Ni(NO) adsorbate on Ni<sub>2</sub>Al<sub>3</sub>(10-11), Al-terminated by rev-vdW-DF2 (remark: a ligand is bound by another atom than usual; some starts fell apart, so it may be short-lived) → shortest bond from adsorbate Ni to surface Al 2.33 Å, shortest bond from adsorbate Ni to surface Ni 2.71 Å, shortest bond from adsorbate N to surface Al 1.88 Å, shortest bond from adsorbate O to surface Al 1.85 Å, Ni-O bond length within the adsorbate 2.00 Å, N-O bond length within the adsorbate 1.56 Å
Ni(C<sub>2</sub>H<sub>4</sub>)Cl adsorbate on NiAl(100), Al-terminated by rev-vdW-DF2 → shortest bond from adsorbate Ni to surface Al 2.35 Å, shortest bond from adsorbate Ni to surface Ni 2.72 Å, shortest bond from adsorbate C to surface Al 2.04 Å, shortest bond from adsorbate Cl to surface Al 2.28 Å, Ni-C bond length within the adsorbate 2.34 Å, longest C-H bond length within the adsorbate 1.12 Å